First-principles data

The neutral Zr vacancy in Zr2PtPdGa2 (P-6m2, #187) (pure-element reservoirs, 36-atom supercell) was studied in r2SCAN (remark: doubtful), where its E_form equals 2.23 eV.

Within vdW-DF-cx, substitutional Pd on the Cu site in AgCuNiSn (Ama2, #40) (substitution level 1/8) is found to have a DOS within ~0.4 eV of E_F of 0.450 states/eV per atom.

LaZnSi (11-20) (P-6m2, #187) (film 23.0 angstroms in thickness) was studied in HSE06, where its DOS within ~0.2 eV of E_F equals 0.551 states/eV per atom.

The neutral P vacancy (next to 1 Al and 3 In) in ordered In0.25Ga0.25Al0.5P (R3m, #160) (32-atom supercell) was studied in PBE0, where its calculated energy gap between occupied and unoccupied states equals 0.000 eV.

Within PET-OMat-S (machine-learned potential), CoAlGe (P4/nmm, #129) is found to have a mean atomic volume of 14.3 A^3/atom.

Within PBEsol, Rh substituting for Zn in orthorhombic ZnSiN2 (Pna21) (1 in 8) (remark: doubtful) is found to have a calculated largest energy gap near the Fermi level of 0.768 eV.

Within PBEsol+DMFT, a neutral Sb vacancy in Ni9Zn2Sb (P4/mmm) (48-atom cell) is found to have a long-time d-shell moment in the paramagnet (maximum over sites) of 0.278 Bohr magnetons and a maximum short-time (τ = 0) d-shell moment of 1.008 Bohr magnetons.

Within r2SCAN, Mg2Au2Ag3 (100) (C2/m, #12) (film 8.8 angstroms in thickness) is found to have an average nearest-neighbor distance of 2.762 Å, a film thickness measured between the outermost atomic centers of 7.794 Å and a minimum atomic pair distance r_min of 2.703 Å.

Within SevenNet-0 (machine-learned potential), a 2D slab of WO2F2 (remark: doubtful) is found to have a highest zone-center phonon frequency of the computed cell of 891.4 cm-1.

Substitutional Ga on the Ni site (site 2 of 2) in NiWO4 (C2/m, #12) (substitution level 1/4) was studied in PBEsol, where its substitution energy equals -1.79 eV.

Within r2SCAN, substitutional Al on the Ga site (site 3 of 4) in Mg2ZnGa9 (P4/mmm, #123) (substitution level 1/18) is found to have a DOS within ~0.4 eV of E_F of 0.318 states/eV per atom.

TaAu4 (I4/mmm, #139) was studied in HSE12s, where its DOS within ~0.4 eV of E_F equals 0.368 states/eV per atom.

Y2ZnAl (Fm-3m, #225) was studied in r2SCAN+D3(BJ)-ATM+SOC, where its DOS within ~0.2 eV of E_F equals 0.547 states/eV per atom and its avg. Fermi velocity v_F equals 4.208 10⁵ m/s.

Within GW (G0W0@PBEsol), the neutral Se vacancy (next to 1 Be) in BeCdHg6Se8 (P-42m, #111) (32-atom supercell) is found to have a calculated largest energy gap near the Fermi level of 0.738 eV and a calculated energy gap between occupied and unoccupied states of 0.738 eV.

ordered In0.2Ga0.8As0.2Sb0.8 (Imm2, #44) was studied in LDA, where its calculated energy band gap equals 0.00 eV.

Within TASK, Cs2BaI4 (C2/m, #12) is found to have a direction-averaged hole mass m_h (harmonic mean) of 1.201 m0.

Within SOGGA11, Sr2Pd3P3 (Immm, #71) is found to have a DOS within ~0.4 eV of E_F of 0.407 states/eV per atom.

CsCuBr3 (I4/mmm) was studied in r2SCAN, where its unit-cell edge length a equals 7.450 Å and its unit-cell edge length c equals 11.16 Å.

Within HSE06, MnC2O6 (R-3, #148) (remark: doubtful) is found to have a direction-averaged hole mass m_h (harmonic mean) of 2.088 m0.

Sr2Li2CuAgO4 (C2) was studied in PBEsol+D3(BJ) (remark: doubtful: it includes the strain energy of another functional's geometry), where its energy relative to the composition-weighted average of SrLiCuO2 and SrLiAgO2 in their P-4m2 forms equals -15.10 meV atom⁻¹.

Cu substituting for W in WV2O6 (P42/mnm) (1 in 4) was studied in r2SCAN, where its substitution energy equals 3.40 eV.

Cl substituting for C (site 3 of 4) in HfTa5C6 (P4/mmm) (1 in 24) was studied in LDA, where its DOS within ~0.4 eV of E_F equals 0.300 states/eV per atom.

Substitutional Au on the Cu site in CaCu2Ga3 (P6/mmm, #191) (substitution level 1/12) was studied in r2SCAN, where its substitution energy equals -0.25 eV.

A 2D slab of V3S2 was studied in r2SCAN, where its WF equals 4.34 eV.